First-principles data

Y2Cu2Sn2Se5S (space group P1) / optB88-vdW (remark: doubtful: it includes the strain energy of another functional's geometry) / alloy formation enthalpy from the Ama2 parent compounds YCuSnS3 and YCuSnSe3 1.875 meV atom⁻¹